Simulation summary

Zn3BeTe4 (space group I-42m) / r2SCAN+rVV10 and r2SCAN / highest electromechanical coupling k² in the thickness-shear mode: 0.2 % / maximum e_31,f of a clamped film: 0.08 C/m² / highest piezoelectric harvester figure of merit: 0.08 GPa
BaSrAuAs (space group F-43m) / r2SCAN+rVV10 and r2SCAN / highest electromechanical coupling k² in the thickness-shear mode: 0.2 % / maximum e_31,f of a clamped film: 0.14 C/m² / highest piezoelectric harvester figure of merit: 0.07 GPa
In4AsP3 (space group Amm2) / r2SCAN+rVV10 and r2SCAN / highest electromechanical coupling k² in the thickness-shear mode: 0.0 % / maximum e_31,f of a clamped film: 0.01 C/m² / highest piezoelectric harvester figure of merit: 0 GPa
ScAsO3 (space group R3m) / r2SCAN / highest electromechanical coupling k² in the thickness-shear mode: 15.7 % / maximum e_31,f of a clamped film: 0.69 C/m² / highest piezoelectric harvester figure of merit: 5.3 GPa
BaAs (space group P-62m) / r2SCAN+rVV10 and r2SCAN / highest electromechanical coupling k² in the thickness-shear mode: 0.4 % / maximum e_31,f of a clamped film: 0.11 C/m² / highest piezoelectric harvester figure of merit: 0.14 GPa
HfFeIrAl (space group F-43m) / r2SCAN / highest electromechanical coupling k² in the thickness-shear mode: 0.3 % / maximum e_31,f of a clamped film: 0.41 C/m² / highest piezoelectric harvester figure of merit: 0.45 GPa
BeZnSn2As4 (space group I-4) / r2SCAN / highest electromechanical coupling k² in the thickness-shear mode: 0.1 % / maximum e_31,f of a clamped film: 0.08 C/m² / highest piezoelectric harvester figure of merit: 0.1 GPa
In7Te10 (space group R32) / r2SCAN+rVV10 and r2SCAN / highest electromechanical coupling k² in the thickness-shear mode: 0.5 % / maximum e_31,f of a clamped film: 0.11 C/m² / highest piezoelectric harvester figure of merit: 0.1 GPa
Nb2MoO8 (space group P1) / r2SCAN / highest electromechanical coupling k² in the thickness-shear mode: 7.5 % / maximum e_31,f of a clamped film: 0.69 C/m² / highest piezoelectric harvester figure of merit: 4.2 GPa
AgAlSiSe4 (space group I-4) / r2SCAN+rVV10 and r2SCAN / highest electromechanical coupling k² in the thickness-shear mode: 2.2 % / maximum e_31,f of a clamped film: 0.25 C/m² / highest piezoelectric harvester figure of merit: 0.86 GPa
HfSnO4 (space group I41md) / r2SCAN / highest electromechanical coupling k² in the thickness-shear mode: 0.0 % / maximum e_31,f of a clamped film: 0.06 C/m² / highest piezoelectric harvester figure of merit: 0.03 GPa
Ca2ZnZrS5 (space group Cmc21) / r2SCAN / highest electromechanical coupling k² in the thickness-shear mode: 0.8 % / maximum e_31,f of a clamped film: 0.22 C/m² / highest piezoelectric harvester figure of merit: 0.26 GPa
Mg2ScWO6 (space group P1) / r2SCAN+U and HSE06 / highest electromechanical coupling k² in the thickness-shear mode: 4.9 % / maximum e_31,f of a clamped film: 1.22 C/m² / highest piezoelectric harvester figure of merit: 8.7 GPa
CoGaTeO6 (space group P42nm) / r2SCAN+U / highest electromechanical coupling k² in the thickness-shear mode: 0.2 % / maximum e_31,f of a clamped film: 0.21 C/m² / highest piezoelectric harvester figure of merit: 0.45 GPa
MgCdTeSe (space group Cc) / r2SCAN+rVV10 and r2SCAN / highest electromechanical coupling k² in the thickness-shear mode: 2.1 % / maximum e_31,f of a clamped film: 0.22 C/m² / highest piezoelectric harvester figure of merit: 0.63 GPa
Ag2CdSiTe2Se2 (space group C2) / r2SCAN+rVV10 and r2SCAN / highest electromechanical coupling k² in the thickness-shear mode: 2.7 % / maximum e_31,f of a clamped film: 0.26 C/m² / highest piezoelectric harvester figure of merit: 0.7 GPa
FeZr2S4 (space group Cm) / r2SCAN and PBEsol+U / highest electromechanical coupling k² in the thickness-shear mode: 1.7 % / maximum e_31,f of a clamped film: 0.56 C/m² / highest piezoelectric harvester figure of merit: 0.87 GPa
CaMg2SbAs (space group P3m1) / r2SCAN+rVV10 and r2SCAN / highest electromechanical coupling k² in the thickness-shear mode: 0.1 % / maximum e_31,f of a clamped film: 0.07 C/m² / highest piezoelectric harvester figure of merit: 0.04 GPa
chalcopyrite copper aluminum ditelluride / r2SCAN+rVV10 and r2SCAN / highest electromechanical coupling k² in the thickness-shear mode: 0.0 % / maximum e_31,f of a clamped film: 0.03 C/m² / highest piezoelectric harvester figure of merit: 0 GPa
Y3GeO7 (space group C2221) / r2SCAN and HSE06 / highest electromechanical coupling k² in the thickness-shear mode: 0.2 % / maximum e_31,f of a clamped film: 0.17 C/m² / highest piezoelectric harvester figure of merit: 0.23 GPa
MgHg2CdTe4 (space group I-42m) / r2SCAN+rVV10 and r2SCAN / highest electromechanical coupling k² in the thickness-shear mode: 0.5 % / maximum e_31,f of a clamped film: 0.13 C/m² / highest piezoelectric harvester figure of merit: 0.1 GPa
K2GeF6 (potassium hexafluorogermanate) (space group P63mc) / r2SCAN / highest electromechanical coupling k² in the thickness-shear mode: 0.1 % / maximum e_31,f of a clamped film: 0.07 C/m² / highest piezoelectric harvester figure of merit: 0.09 GPa
SrPdWO6 (space group P312) / r2SCAN / highest electromechanical coupling k² in the thickness-shear mode: 1.2 % / maximum e_31,f of a clamped film: 0.44 C/m² / highest piezoelectric harvester figure of merit: 1.3 GPa
Na2TiF6 (sodium hexafluorotitanate) (space group P321) / r2SCAN / highest electromechanical coupling k² in the thickness-shear mode: 0.8 % / maximum e_31,f of a clamped film: 0.14 C/m² / highest piezoelectric harvester figure of merit: 0.41 GPa